NbPt₃SSe₇ (Pm, #6)
functional: r2SCAN+D3(BJ)-ATM
remark: doubtful: it relaxed to a cell whose proportions differ from the given one's by over 8%
ΔH_f: -0.54 eV/atom

PtIrNi₂Si₄ (Pm, #6)
functional: r²SCAN
remark: doubtful: it includes the strain energy of another functional's geometry
ΔH_f: -0.61 eV/atom

Zr3TiN2 (Imma), Ima2 order
functional: GGA-PBE
ΔH_f: -1.24 eV/atom

SrPbZrTiO₆ (Pm, #6)
functional: r²SCAN
remark: doubtful: it includes the strain energy of another functional's geometry
ΔH_f: -3.10 eV/atom